{"formula": "intermetallic Zr2AgAuZn4", "sg": "Amm2, no. 38", "xc": "r²SCAN+rVV10+SOC", "remark": "doubtful: it includes the strain energy of another functional's geometry", "energy relative to the composition-weighted average of ZrAuZn2 and ZrAgZn2 in their Cmcm forms [meV/atom]": 2.864}